First-principles data

| compound | system | theory | remark | result |
|---|---|---|---|---|
| In dangling bond (backed by two As and two O) with added Cl near the interface of Al2O3 on In-terminated InAs(001) | InAs side, 1.0 Å from interface 1, i.e. the upper (001) face of InAs with cation termination meeting Al2O3 | HISS | one site in one model; the site was built around H, so may be tight; a lower structure may be missing; the passivant also bonds to other atoms; includes a wider rearrangement of the stack; not checked against measurements | E_bind(Cl) (relative to the isolated atom, εF at the VBM of InAs, positive if exothermic) 0.62 eV; energy gain on capture of a neutral Cl atom from vacuum (Fermi level at the centre of the InAs gap, positive if exothermic) 0.90 eV; energy released on binding a free Cl atom with the Fermi level at the bottom of the InAs conduction band 1.17 eV |
| an In dangling bond (backed by two P and one O) with added Cl near the interface of Al2O3 on In-terminated InP(001) | 0.3 Å into the InP from interface 2, the lower cation-terminated (001) face of InP against Al2O3 | HISS | one site in one model; the site was built around H, so may be tight; a lower structure may be missing; the passivant also bonds to other atoms; not checked against measurements | Eb(Cl) at constant q = 0 (vs. free Cl atom, Eb > 0 means bound) 3.81 eV |
| O vacancy with added Cl near the interface of amorphous Al2O3 on monolayer MoS2 | within non-crystalline Al2O3, 1.5 Å from interface no. 1 | HISS | one site in one model; includes a wider rearrangement of the stack; a lower structure may be missing; not checked against measurements | passivation energy relative to a free Cl atom (positive for binding), EF at the valence-band edge of monolayer MoS2 1.60 eV; E_bind (free Cl atom reference, >0 = bound), EF at midgap of single-layer MoS2 2.68 eV; Eb (>0 bound, free Cl atom reference) with EF at the CBM of ML MoS2 3.75 eV |